First-principles data

## SiF<sub>4</sub> on clean MgO(100), non-dissociative adsorption, θ = 0.71 nm⁻²
r2SCAN+rVV10 results
shortest F-Mg bond length between adsorbate and surface: 2.18 Å
shortest Si-O bond length between adsorbate and surface: 1.64 Å
largest adsorption-induced change in Si-F bond length: 0.102 Å